Calculations on an added oxygen atom in amorphous Ti₄₂C₁₇N₄₁ (in one cell, at the highest saddle of the easiest endless path, with nearby atoms Ti 1.80, N 2.20, Ti 2.22 Å away) with DFT (r2SCAN) (remark: a learned potential made the glass; no mode is imaginary here, as the unstable one also moves the host) yield a vibration frequency of the softest of the three oxygen modes in a static host of 81 cm^-1, an intermediate of the three vibrational eigenfrequencies of the O atom in a static host of 385 cm^-1 and a highest of the three local vibrational mode (LVM) frequencies of O in the frozen host of 635 cm^-1. Calculations on the alpha-PbO₂-type polymorph of TiO₂ with 1 indium and 1 vanadium co-substituted for titanium in every 16 formula units (most stable of the configurations tested, unstressed) with HSE06 on r²SCAN+rVV10 geometries (remark: the same calculation in r2SCAN+rVV10 missed its lab check; these methods wrongly put other TiO2 phases below rutile; the α-PbO2-type cell's phonons weren't tested) yield an energy relative to rutile of -19.8 meV per formula unit.